Simulation summary

* PdPt₃P₂Te₆ (C2/m): optB88-vdW average DOS within approximately ±0.4 eV of the Fermi level 0.359 states/eV per atom
* Zr3Ir2RhAl3 (P31m): r2SCAN+SOC average DOS within approximately ±0.4 eV of the Fermi level 0.526 states/eV per atom
* MnFe2Pd4Ni5 (P4mm): DFT-PBEsol average DOS within approximately ±0.4 eV of the Fermi level 0.849 states/eV per atom, spin polarization near the Fermi level -37.11 %, maximum local spin moment 3.490 Bohr magnetons
* Ca₂MgAg₄Al₃ (P4̄m2), substitutional Mn on the Mg site, sublattice concentration 1/4: AM05 average DOS within approximately ±0.4 eV of the Fermi level 0.520 states/eV per atom, spin polarization near the Fermi level -4.23 %, total spin moment per cell 3.929 Bohr magnetons, maximum local spin moment 4.056 Bohr magnetons
* Ta3Sn (Pm-3n), Sb substituting for Ta, 1 in 24: HISS average DOS within approximately ±0.4 eV of the Fermi level 0.493 states/eV per atom
* Zr₈Zn₃CdO₂ (P1): DFT-PBEsol average DOS within approximately ±0.4 eV of the Fermi level 0.798 states/eV per atom, enthalpy of mixing ΔH_mix from the C2/m end members Zr₄Zn₂O and Zr₄Cd₂O 13.34 meV atom⁻¹
* Ta₂Nb₄As₃P₃ (Imm2), neutral missing Ta atom (next to 2 As and 4 P), supercell of 48 atoms: mBEEF average DOS within approximately ±0.4 eV of the Fermi level 0.368 states/eV per atom
* TaMn₂Ga (P4/mmm): vdW-DF2 average DOS within approximately ±0.4 eV of the Fermi level 0.720 states/eV per atom, spin polarization near the Fermi level -44.69 %, maximum local spin moment 1.311 Bohr magnetons
* Ag₆Cu (R3̄): r2SCAN+D3(BJ)-ATM average DOS within approximately ±0.4 eV of the Fermi level 0.261 states/eV per atom
* Ti₃Nb₂Al₂C₃ (R3̄m), neutral missing Ti atom (6-fold site), supercell of 40 atoms: DFT (r2SCAN) average DOS within approximately ±0.4 eV of the Fermi level 0.315 states/eV per atom
* Ir₄Ni₂Pd₃ (Immm): HSEsol average DOS within approximately ±0.4 eV of the Fermi level 0.917 states/eV per atom, enthalpy of mixing ΔH_mix from the I4/mmm end members Ir₄Ni₅ and Ir₄Pd₅ 32.66 meV atom⁻¹
* La₈SbP₃Te₄ (R3̄m), substitutional As on the P site, sublattice concentration 1/6: vdW-DF average DOS within approximately ±0.4 eV of the Fermi level 0.456 states/eV per atom
* Zr2NbTi3Ge2Si (Amm2): LAK average DOS within approximately ±0.4 eV of the Fermi level 0.408 states/eV per atom
* Sr₃TiCr₂O₉ (P3m1), neutral missing Sr atom (site 1 of 2), supercell of 45 atoms: DFT-PBEsol average DOS within approximately ±0.4 eV of the Fermi level 0.394 states/eV per atom, total spin moment per cell 0.003 Bohr magnetons, maximum local spin moment 1.037 Bohr magnetons
* Sn₃Si₄C₃ (P1): hybrid DFT (HSE06) average DOS within approximately ±0.4 eV of the Fermi level 0.151 states/eV per atom
* InBi (indium monobismuthide) (P4/nmm), substitutional Ge on the In site, sublattice concentration 1/16: DFT (LDA) average DOS within approximately ±0.4 eV of the Fermi level 0.358 states/eV per atom
* Ba₂TiNbO₆ (Fm3̄m): MS-B86bl average DOS within approximately ±0.4 eV of the Fermi level 0.223 states/eV per atom
* Mg₅Pt₂₀Zn₁₄Sn (I4/m): hybrid DFT (HSE06) (remark: doubtful) average DOS within approximately ±0.4 eV of the Fermi level 0.197 states/eV per atom
* Co₃NiB₄ (Cm): DFT (LDA) average DOS within approximately ±0.4 eV of the Fermi level 0.446 states/eV per atom
* Ga2Al3O8 (C2/m), S substituting for O (site 1 of 3), 1 in 16: hybrid DFT (HSE06) (remark: doubtful: this method may have relaxed the cell to another structure than the given one) average DOS within approximately ±0.4 eV of the Fermi level 0.013 states/eV per atom
* Zr₂TiMoC₄ (C2/m), neutral missing C atom (next to 1 Mo, 2 Ti and 3 Zr), supercell of 32 atoms: r2SCAN+SOC average DOS within approximately ±0.4 eV of the Fermi level 0.291 states/eV per atom
* Hf2ZrTiN4 (P4/mmm): DFT (r2SCAN) average DOS within approximately ±0.4 eV of the Fermi level 0.374 states/eV per atom
* Cu₂RhSe₄ (P2/m), substitutional Br on the Se site (next to 2 Cu and 2 Rh), sublattice concentration 1/16: DFT-PBEsol average DOS within approximately ±0.4 eV of the Fermi level 0.392 states/eV per atom
* Co₃NiPt₄ (P1): DFT (r2SCAN) average DOS within approximately ±0.4 eV of the Fermi level 0.845 states/eV per atom, spin polarization near the Fermi level -63.89 %, maximum local spin moment 2.189 Bohr magnetons, enthalpy of mixing ΔH_mix from the C2/m end members NiPt and CoPt -5.772 meV atom⁻¹